MgHfF6 (space group Fm-3m) was studied in r²SCAN, where its magnetic moment equals 0.00 Bohr magnetons per atom.